DFT results

Q: What does DFT-r2SCAN give for an ordered alloy with Be on 1 of 8 Ga sites in GaAs [F-43m] (neutral Ga7BeAs8 cell of symmetry F-43m, in tension along [111], other stresses relaxed)?
A: The lateral strain in the [1-10] direction at 1% elongation is -0.2 %, the lateral strain in the [1-10] direction at 2.5% elongation is -0.5 %, the lateral strain in the [1-10] direction at 5% elongation is -1.0 %, the lateral strain in the [1-10] direction at 7.5% elongation is -1.4 %, the lateral strain in the [1-10] direction at 10% elongation is -1.6 % and the lateral strain in the [1-10] direction at 12.5% elongation is -1.8 %.

Task: estimate the DFT-r2SCAN result for Ta [Im-3m] ([110] compression with full transverse and shear relaxation).
Answer: transverse strain ε<sub>⊥</sub> orthogonal to [001] and the load under an applied compressive strain of 11.2% 3.2 %, transverse strain ε<sub>⊥</sub> orthogonal to [001] and the load under an applied compressive strain of 12% 3.2 %, transverse strain ε<sub>⊥</sub> orthogonal to [001] and the load under an applied compressive strain of 12.5% 3.2 %, transverse strain ε<sub>⊥</sub> orthogonal to [001] and the load under an applied compressive strain of 13% 3.2 % and transverse strain ε<sub>⊥</sub> orthogonal to [001] and the load under an applied compressive strain of 14% 3.1 %

Task: estimate the DFT-r2SCAN result for InP [F-43m] ([111] compression with full transverse and shear relaxation).
Answer: lateral strain ε<sub>lat</sub> parallel to [1-10] at 23.1% axial shortening 6.9 %, lateral strain ε<sub>lat</sub> parallel to [1-10] at 24% axial shortening 7.2 % and lateral strain ε<sub>lat</sub> parallel to [1-10] at 26% axial shortening 8.1 %

Q: What does DFT-r2SCAN give for Ge [Fd-3m] ([111] tensile deformation with full transverse and shear relaxation)?
A: The transverse strain perpendicular to the loading direction and to [1-10] at 1% tensile strain is -0.1 %, the transverse strain perpendicular to the loading direction and to [1-10] at 2.5% tensile strain is -0.3 %, the transverse strain perpendicular to the loading direction and to [1-10] at 5% tensile strain is -0.6 %, the transverse strain perpendicular to the loading direction and to [1-10] at 7.5% tensile strain is -0.8 %, the transverse strain perpendicular to the loading direction and to [1-10] at 10% tensile strain is -1.0 % and the transverse strain perpendicular to the loading direction and to [1-10] at 12.5% tensile strain is -1.1 %.

Q: What does DFT-PBEsol give for Co [P63/mmc] (under a constant hydrostatic pressure of 4 GPa, in tension along [2-1-10], other stresses relaxed, stress and strain counted from the hydrostatic state)?
A: The lateral strain in the [0001] direction at 10% elongation is -2.0 %.

Q: What does DFT-r2SCAN give for RuAl [Pm-3m] (in tension along [221], other stresses relaxed) (remark: run without spin, though a magnetic state lies lower at the highest stress)?
A: The transverse strain perpendicular to the loading direction and to [1-10] at 1% tensile strain is -0.3 %, the transverse strain perpendicular to the loading direction and to [1-10] at 2.5% tensile strain is -0.8 %, the transverse strain perpendicular to the loading direction and to [1-10] at 5% tensile strain is -1.6 %, the transverse strain perpendicular to the loading direction and to [1-10] at 7.5% tensile strain is -2.3 %, the transverse strain perpendicular to the loading direction and to [1-10] at 10% tensile strain is -2.9 % and the transverse strain perpendicular to the loading direction and to [1-10] at 12.5% tensile strain is -3.5 %.

Q: What does DFT-r2SCAN give for Rh [Fm-3m] (under a constant hydrostatic pressure of 4 GPa, in tension along [100], other stresses relaxed, stress and strain counted from the hydrostatic state) (remark: run without spin, though a magnetic state lies lower at the highest stress; past the first instability in r2SCAN)?
A: The lateral strain in the [010] direction at 27.5% elongation is -6.0 %, the lateral strain in the [010] direction at 30% elongation is -6.4 %, the lateral strain in the [010] direction at 32.5% elongation is -6.7 %, the lateral strain in the [010] direction at 35% elongation is -7.0 % and the lateral strain in the [010] direction at 37.5% elongation is -7.2 %.

Task: estimate the DFT-r2SCAN result for an ordered alloy with indium at a site fraction x = 1/8 on the aluminum sublattice of AlN [P6<sub>3</sub>mc] (wurtzite, charge-neutral Al<sub>7</sub>InN<sub>8</sub> supercell, space group P3m1, uniaxial tension along [0001], other stress components relaxed).
Answer: lateral strain in the [2-1-10] direction at 14% elongation -1.5 % and lateral strain in the [2-1-10] direction at 15% elongation -1.5 %

Q: What does DFT-r2SCAN give for MoSi<sub>2</sub> [I4/mmm] (C11b-type structure, tensile axis [111], uniaxial stress state) (remark: past the first instability in r2SCAN)?
A: The transverse strain perpendicular to the loading direction and to [1-10] at 12.5% tensile strain is -1.2 %, the transverse strain perpendicular to the loading direction and to [1-10] at 15% tensile strain is -1.4 %, the transverse strain perpendicular to the loading direction and to [1-10] at 16.3% tensile strain is -1.6 %, the transverse strain perpendicular to the loading direction and to [1-10] at 16.9% tensile strain is -1.7 %, the transverse strain perpendicular to the loading direction and to [1-10] at 17.5% tensile strain is -1.8 % and the transverse strain perpendicular to the loading direction and to [1-10] at 18.1% tensile strain is -1.9 %.

Q: What does DFT-r2SCAN give for Ru [Fm-3m] ([111] tensile deformation with full transverse and shear relaxation)?
A: The lateral strain in the [1-10] direction at 1% elongation is -0.2 % and the lateral strain in the [1-10] direction at 2.5% elongation is -0.4 %.

Task: estimate the DFT-r2SCAN result for Au [Fm-3m] ([111] tensile deformation with full transverse and shear relaxation).
Answer: transverse strain perpendicular to the loading direction and to [1-10] at 1% tensile strain -0.4 %, transverse strain perpendicular to the loading direction and to [1-10] at 2.5% tensile strain -1.0 % and transverse strain perpendicular to the loading direction and to [1-10] at 5% tensile strain -1.8 %

Q: What does DFT-r2SCAN give for CoSi<sub>2</sub> [Fm-3m] (fluorite structure, [111] tension at a constant hydrostatic pressure of 4 GPa, other stress components relaxed, stress and strain relative to the hydrostatic state) (remark: the structure may change to another form before the highest stress)?
A: The transverse strain perpendicular to the loading direction and to [1-10] at 22.5% tensile strain is -5.3 %.

Task: estimate the DFT-r2SCAN result for Mo [Im-3m] ([110] compression with full transverse and shear relaxation).
Answer: transverse strain ε<sub>⊥</sub> orthogonal to [001] and the load under an applied compressive strain of 11% 4.9 %, transverse strain ε<sub>⊥</sub> orthogonal to [001] and the load under an applied compressive strain of 12% 5.3 %, transverse strain ε<sub>⊥</sub> orthogonal to [001] and the load under an applied compressive strain of 13% 5.6 % and transverse strain ε<sub>⊥</sub> orthogonal to [001] and the load under an applied compressive strain of 14% 5.8 %

Q: What does DFT-r2SCAN give for an ordered alloy with scandium at a site fraction x = 1/4 on the gallium sublattice of GaN [P6<sub>3</sub>mc] (WZ structure, P3m1 Ga<sub>3</sub>ScN<sub>4</sub> cell, charge state q = 0, Sc substituted on whole (0001) planes, tension ∥ [0001], other σ<sub>ij</sub> = 0)?
A: The lateral strain in the [2-1-10] direction at 1% elongation is -0.2 %, the lateral strain in the [2-1-10] direction at 2.5% elongation is -0.6 %, the lateral strain in the [2-1-10] direction at 5% elongation is -1.0 %, the lateral strain in the [2-1-10] direction at 7.5% elongation is -1.4 %, the lateral strain in the [2-1-10] direction at 10% elongation is -1.7 % and the lateral strain in the [2-1-10] direction at 12.5% elongation is -1.9 %.

Task: estimate the DFT-r2SCAN result for Al [Fm-3m] ([111] tensile test at a constant confining pressure of 4 GPa, other stresses relaxed, stress and strain measured from the hydrostatically compressed state) (remark: past the first instability in r2SCAN).
Answer: transverse strain perpendicular to the loading direction and to [1-10] at 32.5% tensile strain -3.8 %

Task: estimate the DFT-r2SCAN result for NiAl [Pm-3m] ([111] tensile test at a constant confining pressure of 4 GPa, other stresses relaxed, stress and strain measured from the hydrostatically compressed state) (remark: past the first instability in r2SCAN).
Answer: transverse strain perpendicular to the loading direction and to [1-10] at 30% tensile strain -5.9 % and transverse strain perpendicular to the loading direction and to [1-10] at 32.5% tensile strain -6.4 %

Q: What does DFT-r2SCAN give for ZrN [Fm-3m] ([100] tensile deformation with full transverse and shear relaxation) (remark: past the first instability in r2SCAN)?
A: The lateral strain in the [010] direction at 10% elongation is -1.4 %, the lateral strain in the [010] direction at 12.5% elongation is -1.8 % and the lateral strain in the [010] direction at 15% elongation is -2.1 %.

Task: estimate the DFT-r2SCAN result for Si [Fd-3m] ([111] compression with full transverse and shear relaxation).
Answer: lateral strain ε<sub>lat</sub> parallel to [1-10] at 21% axial shortening 4.8 % and lateral strain ε<sub>lat</sub> parallel to [1-10] at 22% axial shortening 5.2 %

Q: What does DFT-r2SCAN give for La<sub>2</sub>O<sub>3</sub> [P-3m1] (A-type structure, in tension along [0001], other stresses relaxed)?
A: The lateral strain in the [2-1-10] direction at 15% elongation is -3.0 %, the lateral strain in the [2-1-10] direction at 16.2% elongation is -3.2 % and the lateral strain in the [2-1-10] direction at 17.5% elongation is -3.3 %.

Q: What does DFT-r2SCAN give for NbN [Fm-3m] ([110] tensile deformation with full transverse and shear relaxation) (remark: in r2SCAN the structure is unstable, or nearly so, even before it's strained)?
A: The lateral strain in the [001] direction at 7.2% elongation is -0.9 % and the lateral strain in the [001] direction at 7.5% elongation is -0.9 %.

Q: What does DFT-r2SCAN give for C [Fd-3m] ([210] tensile deformation with full transverse and shear relaxation)?
A: The transverse strain perpendicular to the loading direction and to [001] at 1% tensile strain is 0.0 %, the transverse strain perpendicular to the loading direction and to [001] at 2.5% tensile strain is -0.1 %, the transverse strain perpendicular to the loading direction and to [001] at 5% tensile strain is -0.2 %, the transverse strain perpendicular to the loading direction and to [001] at 7.5% tensile strain is -0.2 %, the transverse strain perpendicular to the loading direction and to [001] at 10% tensile strain is -0.2 % and the transverse strain perpendicular to the loading direction and to [001] at 12.5% tensile strain is -0.2 %.

Q: What does DFT-r2SCAN give for Cu [Fm-3m] ([110] compression with full transverse and shear relaxation) (remark: past the first instability in r2SCAN)?
A: The lateral strain ε<sub>lat</sub> parallel to [001] at 8% axial shortening is 5.8 %, the lateral strain ε<sub>lat</sub> parallel to [001] at 10% axial shortening is 7.3 %, the lateral strain ε<sub>lat</sub> parallel to [001] at 12% axial shortening is 8.4 %, the lateral strain ε<sub>lat</sub> parallel to [001] at 14% axial shortening is 9.7 %, the lateral strain ε<sub>lat</sub> parallel to [001] at 16% axial shortening is 10.6 % and the lateral strain ε<sub>lat</sub> parallel to [001] at 18% axial shortening is 12.0 %.

Q: What does DFT-r2SCAN give for Ir [Fm-3m] (in tension along [111], other stresses relaxed)?
A: The transverse strain perpendicular to the loading direction and to [1-10] at 1% tensile strain is -0.2 %, the transverse strain perpendicular to the loading direction and to [1-10] at 2.5% tensile strain is -0.5 %, the transverse strain perpendicular to the loading direction and to [1-10] at 5% tensile strain is -0.9 % and the transverse strain perpendicular to the loading direction and to [1-10] at 7.5% tensile strain is -1.2 %.

Task: estimate the DFT-r2SCAN result for W [Im-3m] ([100] tensile deformation with full transverse and shear relaxation).
Answer: lateral strain in the [010] direction at 15% elongation -4.4 %, lateral strain in the [010] direction at 17.5% elongation -5.3 % and lateral strain in the [010] direction at 20% elongation -6.3 %

Task: estimate the DFT-r2SCAN result for SiC [F-43m] (in tension along [111], other stresses relaxed).
Answer: transverse strain perpendicular to the loading direction and to [1-10] at 1% tensile strain -0.1 %, transverse strain perpendicular to the loading direction and to [1-10] at 2.5% tensile strain -0.2 %, transverse strain perpendicular to the loading direction and to [1-10] at 5% tensile strain -0.3 %, transverse strain perpendicular to the loading direction and to [1-10] at 7.5% tensile strain -0.4 %, transverse strain perpendicular to the loading direction and to [1-10] at 10% tensile strain -0.4 % and transverse strain perpendicular to the loading direction and to [1-10] at 12.5% tensile strain -0.5 %

Q: What does DFT-r2SCAN give for Al<sub>2</sub>O<sub>3</sub> [R-3c] (corundum lattice, compressive loading in the [10-10] direction, remaining stresses relaxed to zero) (remark: past the first instability in r2SCAN)?
A: The transverse strain ε<sub>⊥</sub> orthogonal to [-12-10] and the load under an applied compressive strain of 20% is 5.6 %, the transverse strain ε<sub>⊥</sub> orthogonal to [-12-10] and the load under an applied compressive strain of 22% is 6.4 %, the transverse strain ε<sub>⊥</sub> orthogonal to [-12-10] and the load under an applied compressive strain of 24% is 7.0 %, the transverse strain ε<sub>⊥</sub> orthogonal to [-12-10] and the load under an applied compressive strain of 25% is 7.4 % and the transverse strain ε<sub>⊥</sub> orthogonal to [-12-10] and the load under an applied compressive strain of 25.5% is 7.8 %.

Q: What does DFT-r2SCAN give for Ga2O3 [C2/m] (β-gallia-type structure, axes b < c < a, β = 104°, in tension along [10-1], other stresses relaxed) (remark: past the first instability in r2SCAN)?
A: The transverse strain perpendicular to the loading direction and to [010] at 10% tensile strain is -2.2 %, the transverse strain perpendicular to the loading direction and to [010] at 10.6% tensile strain is -2.1 %, the transverse strain perpendicular to the loading direction and to [010] at 11.2% tensile strain is -1.9 % and the transverse strain perpendicular to the loading direction and to [010] at 12.5% tensile strain is -1.1 %.

Task: estimate the DFT-r2SCAN result for GeTe [R3m] (polar rhombohedral structure, in tension along [0001], other stresses relaxed).
Answer: lateral strain in the [2-1-10] direction at 1% elongation -0.2 %, lateral strain in the [2-1-10] direction at 2.5% elongation -0.4 %, lateral strain in the [2-1-10] direction at 5% elongation -0.7 %, lateral strain in the [2-1-10] direction at 6.2% elongation -0.9 %, lateral strain in the [2-1-10] direction at 6.9% elongation -1.0 % and lateral strain in the [2-1-10] direction at 7.5% elongation -1.1 %

Q: What does DFT-r2SCAN give for HfO2 [P21/c] (baddeleyite structure, axes a < b < c, β = 100°, in tension along [100], other stresses relaxed)?
A: The lateral strain in the [010] direction at 1% elongation is -0.4 %, the lateral strain in the [010] direction at 2.5% elongation is -1.0 %, the lateral strain in the [010] direction at 5% elongation is -1.7 %, the lateral strain in the [010] direction at 7.5% elongation is -2.3 %, the lateral strain in the [010] direction at 8.8% elongation is -2.6 % and the lateral strain in the [010] direction at 10% elongation is -2.9 %.

Task: estimate the DFT-r2SCAN result for Ru2Al3 [I4/mmm] (Os2Al3-type structure, in tension along [100], other stresses relaxed).
Answer: transverse strain perpendicular to the loading direction and to [010] at 1% tensile strain -0.3 %, transverse strain perpendicular to the loading direction and to [010] at 2.5% tensile strain -0.7 %, transverse strain perpendicular to the loading direction and to [010] at 5% tensile strain -1.4 %, transverse strain perpendicular to the loading direction and to [010] at 7.5% tensile strain -2.0 %, transverse strain perpendicular to the loading direction and to [010] at 10% tensile strain -2.6 % and transverse strain perpendicular to the loading direction and to [010] at 12.5% tensile strain -3.1 %

Task: estimate the DFT-r2SCAN result for WSi2 [I4/mmm] (C11b structure, in tension along [110], other stresses relaxed).
Answer: transverse strain perpendicular to the loading direction and to [001] at 1% tensile strain -0.1 %, transverse strain perpendicular to the loading direction and to [001] at 2.5% tensile strain -0.3 %, transverse strain perpendicular to the loading direction and to [001] at 5% tensile strain -0.5 %, transverse strain perpendicular to the loading direction and to [001] at 7.5% tensile strain -0.8 % and transverse strain perpendicular to the loading direction and to [001] at 10% tensile strain -1.0 %

Task: estimate the DFT-r2SCAN result for TiSi<sub>2</sub> [Fddd] (C54, lattice parameters b < a < c, under purely uniaxial tensile stress in the [100] direction).
Answer: transverse strain perpendicular to the loading direction and to [010] at 1% tensile strain 0.0 %, transverse strain perpendicular to the loading direction and to [010] at 2.5% tensile strain -0.1 %, transverse strain perpendicular to the loading direction and to [010] at 5% tensile strain -0.1 %, transverse strain perpendicular to the loading direction and to [010] at 7.5% tensile strain -0.2 %, transverse strain perpendicular to the loading direction and to [010] at 8.8% tensile strain -0.2 % and transverse strain perpendicular to the loading direction and to [010] at 10% tensile strain -0.2 %